1. AlClI* → AlI* + Cl*, Al/Cu-terminated η2-CuAl(001), axes b < c < a: rev-vdW-DF2 (remark: this method missed its lab check) E_a from the adsorbed reactant 0.40 eV